{"compound": "Na2PbOTe", "space_group": "P4/mmm", "system": "on the lattice of Na2CdOTe", "method": "r²SCAN", "remark": "doubtful: two programs disagree under PBEsol", "average distance from the Pb site to its 2 nearest neighbors [Å]": 2.246}